Simulation summary

1. reaction Ni(Cp)* → Ni(cyclo[CCHCHCHCH])* + H* on Ni/Si-terminated NiSi(010) (axes b < a < c): harmonic transition-state theory on r2SCAN+rVV10//rev-vdW-DF2 (remark: the same calculation in rev-vdW-DF2 missed its lab check on barriers) log10 of the forward rate constant in s⁻¹ (200 °C) -0.4, log10 of the forward rate constant in s⁻¹ (300 °C) 2.0, log10 of the forward rate constant in s⁻¹ (400 °C) 3.7, log10 of the backward rate constant in s⁻¹ (300 °C, per site at unit coverages) 2.0
2. Mo-doped ZnO (P63mc, 2.08% of Zn sites substituted, 8.8×10²⁰ cm⁻³), periodic array of neutral dopants, at the undoped r2SCAN lattice: r2SCAN meta-GGA (remark: not checked against measurements) mean linear lattice strain if the cell were freed 0.319 %, lattice strain along c if the cell were freed -0.012 %, lattice strain perpendicular to c if the cell were freed 0.484 %, linear lattice strain per dopant density 3.62 Å³, computed change in the band gap from the dopants' lattice strain alone -0.008 eV
3. wurtzite-type AlN containing Hf at 6.25% of cation sites and charge-balancing cation vacancies at 2.08% of cation sites, (0001) film at +2% biaxial strain, one quasi-random Al44Hf3N48 cell: DFT-LDA (remark: not checked against measurements) longitudinal sound speed along c at open circuit 8.91 km/s
4. F-Ge(111) surface with each top Ge atom singly terminated, etch step (*Ge)3GeF + HF(g) → (*Ge)2GeF2 + *GeH (HF breaking the Ge-Ge back bond), 1.25 nm² cell: HSE06-D3(BJ)//r2SCAN+rVV10 with a ωB97M-V cluster correction (remark: r2SCAN+rVV10 missed its lab check on barriers; a structure isn't fully relaxed) transition-state energy (relative to the separated reactants) 1.81 eV